DFT results

Compound & Symmetry & System & Functional & Mean Fermi velocity [×10⁵ m/s] \\
\hline
Sc3RhC4 & C2/m & r2SCAN structure, axes c < a < b & DFT-HSE06 & 4.54 \\